Simulation summary

Calculations on La2ZrO5 (space group Pnma) with r²SCAN yield a computed least direct gap of 3.12 eV.
Calculations on HfTi2O6 (space group Pca2_1) with r²SCAN yield a computed least direct gap of 3.26 eV.